Calculated properties

We ran rev-vdW-DF2//r²SCAN+rVV10 on the reaction Hf* + TMEDA(g) → Hf(TMEDA)* (TMEDA = tetramethylethylenediamine) at a top Hf atom (originally bonded to 6 F) on amorphous HfF4 (surface unit cell of 1.39 nm²) (remark: not checked against measurements; one site of one small amorphous model) and found that its ΔE_uptake of the ligand is -1.95 eV. We ran HSE06-D3(BJ)//r²SCAN+rVV10 on the reaction Al* + F* + Al(CH3)3(g) → Al(CH3)* + AlF(CH3)2(g) at a top Al atom (originally bonded to 5 F) on α-AlF3(11-20) (1.39 nm² cell) (remark: not checked against measurements) and found that its ΔE_uptake of the ligand is -0.32 eV.